Simulation summary

When CaEuTi2N4 (space group Pmm2) is calculated with r2SCAN, the volume is 13.6 Å³ per atom.

When Al2AsP (space group I-42d) is calculated with r2SCAN, the volume is 21.7 Å³ per atom.

We ran r²SCAN+U on NaNi2O4 (space group Pc) and found that its volume is 11.0 Å³ per atom.

We ran r2SCAN on V6RhAl (space group Pm-3) and found that its volume is 13.4 Å³ per atom.

When BaPd3Ge (space group Imma) is calculated with r2SCAN, the volume is 21.8 Å³ per atom.

We ran r2SCAN on Ag5VO4F2 (space group Amm2) and found that its volume is 14.3 Å³ per atom.

When La5Bi2O12 (space group C2/m) is calculated with r2SCAN, the volume is 16.7 Å³ per atom.

We ran r²SCAN+rVV10 on RbKLiAs (space group R3m) and found that its volume is 31.6 Å³ per atom.